DFT results

When non-defect Ge–Ge bond near the interface of Ge(001) covered by GeO2 (in the germanium, 1.1 Å away from interface 1) is calculated with r2SCAN meta-GGA (remark: one site in one model; shallow levels aren't counted), the stable charge q for EV ≤ EF ≤ EC of Ge is 0.00 e.